| compound | case | theory | remark | result |
|---|---|---|---|---|
| bare Ru(0001) surface | reaction HfCl4 → HfCl3* + Cl* at a full inhibitor layer of CF3COOH (bound by CF3COOH → C2O2F3* + ½ H2; 6.3 per nm²), less one molecule per cell,, 1.57 nm² surface unit cell, gas-phase pressure of 10 Pa | transition-state theory on optB88-vdW//r2SCAN+rVV10 | not checked against measurements; from a constrained structure, not a true saddle; includes a rearrangement of the surface; the inhibitors move aside, over an unknown barrier; the top may be a constrained point on the way into the layer; with estimated vibrations | log10(k_−1/s⁻¹) for the reverse step at 250 °C -1.6 |
| bare W(110) surface | reaction MoO2Cl2 → MoO2Cl2* (between the inhibitors) at a full inhibitor layer of butanethiol (bound by BuSH → C4H9S* + ½ H2; 6.1 per nm²), less one molecule per cell,, 1.48 nm² surface unit cell, gas-phase pressure of 10 Pa | transition-state theory on rev-vdW-DF2//r2SCAN+rVV10 | not checked against measurements; from a constrained structure, not a true saddle; its electronic state is in doubt; the inhibitors move aside, over an unknown barrier; the reference layer relaxed to a lower form; the top may be a constrained point on the way into the layer; with estimated vibrations | log10(k_−1/s⁻¹) for the reverse step at 400 °C -12.8 |
| a-Al₂O₃ slab with 7.2 surface OH per nm² | reaction O-H* + GaCl3 → O-GaCl2* + HCl at a full inhibitor layer of (dimethylamino)trimethylsilane (bound by SiMe3(NMe2) + H* → SiC3H9* + C2H7N; 2.7 per nm²), 1.11 nm² surface unit cell, gas-phase pressure of 10 Pa | transition-state theory on optB88-vdW//r2SCAN+rVV10 | not checked against measurements; one patch of a glass that a learned potential made; the slab has a lower form; with estimated vibrations | log10(k_−1/s⁻¹) for the reverse step at 250 °C 8.5; k_B T² d ln k_des/dT for the gaseous product at 250 °C 0.30 eV; log10 of the first-order rate constant for desorption of the gaseous product in s⁻¹ at 250 °C 12.0 |
| bare TiN(100) surface | reaction [C6H6N]* + TiBr4 → Br* + [C6H6N]TiBr3 at a full inhibitor layer of aniline (bound by aniline → C6H6N* + ½ H2; 4.5 per nm²), 1.78 nm² surface unit cell, gas-phase pressure of 10 Pa | transition-state theory on r2SCAN+rVV10 | not checked against measurements; other bonds change too; with estimated vibrations | log10(k_−1/s⁻¹) for the reverse step at 400 °C 4.3 |
| bare amorphous HfO2 | reaction [C6H5N]H* + Ru(EtCp)2 → [C6H5N]Ru(EtCp)* + EtCpH (Ru(EtCp)2 = bis(ethylcyclopentadienyl)ruthenium) at a full inhibitor layer of aniline (bound by aniline → C6H6N* + H*; 1.7 per nm²), 1.19 nm² cell, gas at 10 Pa | transition-state theory on HSE06-D3(BJ)//r2SCAN+rVV10 | not checked against measurements; one patch of a glass that a learned potential made; with estimated vibrations | log10(k_−1/s⁻¹) for the reverse step at 250 °C 4.8; k_B T² d ln k_des/dT for the gaseous product at 250 °C 0.57 eV; log10 of the first-order rate constant for desorption of the gaseous product in s⁻¹ at 250 °C 12.2; log10 of the probability of reaction per gas-surface collision at 250 °C -27.5 |
| bare Cu(111) surface | reaction C2H2N3* + H2 → triazole + H* at a full inhibitor layer of 1,2,4-triazole (bound by triazole → C2H2N3* + ½ H2; 5.4 per nm²), 1.48 nm² surface unit cell, gas-phase pressure of 10 Pa | transition-state theory on rev-vdW-DF2//r2SCAN+rVV10 | r2SCAN+rVV10 missed its lab check on layers' densities and losses; a higher saddle may lie on the way; a lower path may exist; an unconfirmed saddle; with estimated vibrations | log10(k_−1/s⁻¹) for the reverse step at 250 °C 4.3; log10 of the probability of reaction per gas-surface collision at 250 °C -11.9 |